When N on O's site in NaCa2Si3O8(OH) (P-1) (site 2i at 0.23 0.59 0.6) is calculated with r2SCAN with HSE06 band edges, the ZPL of the conduction-band-to-defect transition (initial charge state 0) is 3.92 eV, the E$_{rel}$ (e⁻ capture at q = 0) is 1.43 eV, the average phonon energy for electron capture in charge state 0 is 95 meV, the lower bound on the Huang–Rhys factor S for electron capture in charge state 0 is 15.1, the classical electron capture barrier for charge state 0 is 1.08 eV and the vertical emission energy for radiative electron capture by the 0 state is 2.49 eV.

When As$_{Se}$ in Ba$_3$P$_2$Se$_8$ (P2$_1$/c) (4e (0.12, 0.55, 0.15)) is calculated with DD-RSH-CAM, the trap level E$_t$ − E$_v$ (0/−) is 1.22 eV and the trap depth E$_c$ − E$_t$ (0/−) is 1.23 eV.

We ran r2SCAN+rVV10 with HSE06 band edges on S$_{N}$ in CdCON$_2$H$_4$Cl$_2$ (P-1) (Wyckoff position 2i (0.48, 0.06, 0.8)) and found that its trap level E$_t$ − E$_v$ (+/−) is 3.26 eV and its trap depth E$_c$ − E$_t$ (+/−) is 1.99 eV.

When v$_{V}^{0}$ in V$_6$C$_5$ (P3$_1$12) (Wyckoff position 6c at (0.47, 0.22, 0.25), V-rich limit) is calculated with r²SCAN, the energy of formation is 4.24 eV.